crystal & method & remark & calculated bandgap energy with band tails omitted [eV] \\
\hline
amorphous As10Si5Te45Se40 & hybrid DFT (HSE06) & a learned potential made the glass & 1.61 \\
non-crystalline Te-Ge-As (23 at.% Ge and 19 at.% As, balance Te) & hybrid DFT (HSE06) & a learned potential made the glass & 1.37 \\